Calculated properties

## Sb substituting for Ru in amorphous Ru50Ta50, site-averaged
r2SCAN meta-GGA results
remark: this method missed its lab check; a learned potential made the glass; only 1 site gave a value; sites were chosen for an easy hop of the host's atom
activation energy of the vacancy hop relative to Ru's own (barrier difference less binding): -0.74 eV

## Pt substituting for Ru in amorphous Ru50Zr50, site-averaged
PBEsol on r2SCAN geometries results
remark: the same calculation in r2SCAN missed its lab check; a learned potential made the glass; sites were chosen for an easy hop of the host's atom
activation energy of the vacancy hop relative to Ru's own (barrier difference less binding): -0.06 eV

## Si on Ru's site in amorphous Ru72B28, mean over sites
RPBE on r2SCAN geometries results
remark: the same calculation in r2SCAN missed its lab check; a learned potential made the glass; some hops end in hardly any well; other atoms move most in some hops; some hops differ from the host atom's; sites were chosen for an easy hop of the host's atom
activation energy of the vacancy hop relative to Ru's own (barrier difference less binding): -0.01 eV

## Zn substituting for Ru in amorphous Ru70Ta30, site-averaged
RPBE on r2SCAN geometries results
remark: the same calculation in r2SCAN missed its lab check; a learned potential made the glass; sites were chosen for an easy hop of the host's atom
activation energy of the vacancy hop relative to Ru's own (barrier difference less binding): -0.47 eV